DFT results

When Sr2PdZn4Si3 (P-4m2) is calculated with DFT-r2SCAN, the reflectance (450 nm) is 56 %, the reflectance (550 nm) is 49 %, the reflectance (633 nm) is 47 % and the reflectance (650 nm) is 45 %.

We ran DFT-r2SCAN on rhombohedral BaMg2Au4Zn (R-3m, no. 166) and found that its reflectance (450 nm) is 74 %, its reflectance (550 nm) is 65 %, its reflectance (633 nm) is 65 % and its reflectance (650 nm) is 67 %.

When FeCoIrAl (F-43m) is calculated with DFT-r2SCAN, the reflectance (450 nm) is 57 %, the reflectance (550 nm) is 61 %, the reflectance (633 nm) is 52 % and the reflectance (650 nm) is 51 %.

When orthorhombic Nb3AlC (Cmcm, no. 63) is calculated with DFT-r2SCAN, the reflectance (450 nm) is 51 %, the reflectance (550 nm) is 51 %, the reflectance (633 nm) is 53 % and the reflectance (650 nm) is 53 %.

When cubic TaH2 (Fm-3m, no. 225) is calculated with DFT-r2SCAN, the reflectance (450 nm) is 43 %, the reflectance (550 nm) is 46 %, the reflectance (633 nm) is 53 % and the reflectance (650 nm) is 53 %.

When rhombohedral BaMgAg2 (R3m, no. 160) is calculated with DFT-r2SCAN, the reflectance (450 nm) is 61 %, the reflectance (550 nm) is 65 %, the reflectance (633 nm) is 70 % and the reflectance (650 nm) is 70 %.

We ran DFT-r2SCAN on orthorhombic Sc6Ru2Al (Immm, no. 71) and found that its reflectance (450 nm) is 52 %, its reflectance (550 nm) is 57 %, its reflectance (633 nm) is 58 % and its reflectance (650 nm) is 58 %.

When monoclinic Ni3Cu2Zn4 (C2/m, no. 12) is calculated with DFT-r2SCAN, the reflectance (450 nm) is 47 %, the reflectance (550 nm) is 55 %, the reflectance (633 nm) is 62 % and the reflectance (650 nm) is 63 %.

When orthorhombic LaRu2GeN (Cmcm, no. 63) is calculated with DFT-r2SCAN, the reflectance (450 nm) is 53 %, the reflectance (550 nm) is 50 %, the reflectance (633 nm) is 52 % and the reflectance (650 nm) is 52 %.

We ran DFT-r2SCAN on orthorhombic Ag7Zn2InSb2 (Cmmm, no. 65) and found that its reflectance (450 nm) is 68 %, its reflectance (550 nm) is 65 %, its reflectance (633 nm) is 65 % and its reflectance (650 nm) is 65 %.

When tetragonal CaAu2Ga2 (I4/mmm, no. 139) is calculated with DFT-r2SCAN, the reflectance (450 nm) is 66 %, the reflectance (550 nm) is 67 %, the reflectance (633 nm) is 72 % and the reflectance (650 nm) is 71 %.

When La2Ni3CuP4 (P-4m2) is calculated with DFT-r2SCAN, the reflectance (450 nm) is 45 %, the reflectance (550 nm) is 44 %, the reflectance (633 nm) is 45 % and the reflectance (650 nm) is 46 %.

We ran DFT-r2SCAN on tetragonal Sc5Al2Sn (I4/mcm, no. 140) and found that its reflectance (450 nm) is 44 %, its reflectance (550 nm) is 45 %, its reflectance (633 nm) is 50 % and its reflectance (650 nm) is 52 %.

When rhombohedral Mg (R-3m, no. 166) is calculated with DFT-r2SCAN, the reflectance (450 nm) is 92 %, the reflectance (550 nm) is 93 %, the reflectance (633 nm) is 93 % and the reflectance (650 nm) is 93 %.

When trigonal SrMg3Al8 (P3m1, no. 156) is calculated with DFT-r2SCAN, the reflectance (450 nm) is 78 %, the reflectance (550 nm) is 77 %, the reflectance (633 nm) is 78 % and the reflectance (650 nm) is 78 %.

We ran DFT-r2SCAN on ZrNi9Sn2 (P4/mmm) and found that its reflectance (450 nm) is 49 %, its reflectance (550 nm) is 59 %, its reflectance (633 nm) is 65 % and its reflectance (650 nm) is 66 %.

When tetragonal Ca2Cu3ZnGa4 (P-4m2, no. 115) is calculated with DFT-r2SCAN, the reflectance (450 nm) is 62 %, the reflectance (550 nm) is 72 %, the reflectance (633 nm) is 71 % and the reflectance (650 nm) is 70 %.

When cubic Y6Pd13Ga4 (Im-3m, no. 229) is calculated with DFT-r2SCAN, the reflectance (450 nm) is 50 %, the reflectance (550 nm) is 48 %, the reflectance (633 nm) is 52 % and the reflectance (650 nm) is 54 %.

When cubic MgHfCuAu (F-43m, no. 216) is calculated with DFT-r2SCAN, the reflectance (450 nm) is 37 %, the reflectance (550 nm) is 40 %, the reflectance (633 nm) is 52 % and the reflectance (650 nm) is 54 %.

We ran DFT-r2SCAN on tetragonal PdCu4Zn15 (P4/mmm, no. 123) and found that its reflectance (450 nm) is 71 %, its reflectance (550 nm) is 74 %, its reflectance (633 nm) is 76 % and its reflectance (650 nm) is 76 %.

When L10 PdZn (P4/mmm, no. 123) is calculated with DFT-r2SCAN, the reflectance (450 nm) is 48 %, the reflectance (550 nm) is 53 %, the reflectance (633 nm) is 64 % and the reflectance (650 nm) is 66 %.

When tetragonal IrZn2Al (I4/mmm, no. 139) is calculated with DFT-r2SCAN, the reflectance (450 nm) is 45 %, the reflectance (550 nm) is 42 %, the reflectance (633 nm) is 42 % and the reflectance (650 nm) is 42 %.

When tetragonal Sr2Ag3Zn4Ga (P-4m2, no. 115) is calculated with DFT-r2SCAN, the reflectance (450 nm) is 72 %, the reflectance (550 nm) is 78 %, the reflectance (633 nm) is 76 % and the reflectance (650 nm) is 75 %.

When tetragonal Y2Au4InGa3 (P-4m2, no. 115) is calculated with DFT-r2SCAN, the reflectance (450 nm) is 47 %, the reflectance (550 nm) is 51 %, the reflectance (633 nm) is 57 % and the reflectance (650 nm) is 60 %.